* Y6ScBN8 (P2/m): optB88-vdW theoretical band gap 0.35 eV
* Na5NpO6 (C2/m): r2SCAN+D3(BJ)+SOC theoretical band gap 1.22 eV